HSE06 hybrid DFT predicts that CdBe3S3Se (Pmm2) (-3% uniaxial strain along [100]) has a largest Cd–ligand distance in the first coordination shell of 2.501 angstrom and a strain averaged over the two transverse directions of 0.653 %.
r2SCAN meta-GGA predicts that ordered Cd0.25Hg0.75Te (Amm2, #38) has a largest Cd–ligand distance in the first coordination shell of 2.842 angstrom.
HSE06 hybrid DFT gives ordered CdS0.5Te0.5 (Pmn2_1, #31) (at 2 GPa) a largest Cd–ligand distance in the first coordination shell of 2.800 angstrom and a dilatation ΔV/V of -3.794 %.
r2SCAN meta-GGA gives CdBe4S2Se3 (Imm2) (-3% uniaxial strain along [010]) a largest Cd–ligand distance in the first coordination shell of 2.598 angstrom and a strain averaged over the two transverse directions of 0.645 %.
HSE06 hybrid DFT predicts that ordered Cd0.25Zn0.75Se0.75Te0.25 (Pmm2, #25) has a largest Cd–ligand distance in the first coordination shell of 2.647 angstrom.
r2SCAN meta-GGA gives ordered Mg0.25Cd0.25Zn0.5S (Cm, #8) (+2.4% biaxial strain in the (001) plane) a largest Cd–ligand distance in the first coordination shell of 2.554 angstrom and a lattice strain perpendicular to the (001) planes of -2.688 %.
r2SCAN meta-GGA gives Cd2Hg2ZnSe5 (Cm) (+1.5% biaxial strain in the (001) plane) a largest Cd–ligand distance in the first coordination shell of 2.680 angstrom and a lattice strain perpendicular to the (001) planes of -1.852 %.
r2SCAN meta-GGA predicts that ordered Mg0.2Cd0.8S0.4Se0.6 (Imm2, #44) (-1.5% biaxial strain in the (001) plane) has a largest Cd–ligand distance in the first coordination shell of 2.639 angstrom and a lattice strain perpendicular to the (001) planes of 2.169 %.
r2SCAN meta-GGA predicts that Cd2Ag3 (Immm, #71) (-1.5% uniaxial strain along [001]) has a largest Cd–ligand distance in the first coordination shell of 3.044 angstrom and a strain averaged over the two transverse directions of 0.565 %.
r2SCAN meta-GGA predicts that Cu2CdSiS4 (Pmn2_1, #31) (at 2.5 GPa) has a largest Cd–ligand distance in the first coordination shell of 2.534 angstrom and a dilatation ΔV/V of -2.851 %.